DFT results

crystal, case, functional, remark, dissociation energy (T = 0 K) [eV]
dissociation of gaseous H3PO3⁺ into PO(OH)2 and H⁺, parent molecule: phosphonic acid, ωB97M-V//ωB97X-D3(BJ), not checked against measurements, 6.76
dissociation of gaseous RhOF⁺ into RhF and O⁺, -, ωB97M-V//ωB97X-D3(BJ), not checked against measurements, 7.41
the gas-phase dissociation MoCpMe⁻ → MoMe⁻ + Cp, -, ωB97M-V//ωB97X-D3(BJ), not checked against measurements, 3.27
gas-phase dissociation NbF5(OH2)⁺ (rearranged) → NbF5 + H2O⁺, -, ωB97M-V//ωB97X-D3(BJ), not checked against measurements, 1.57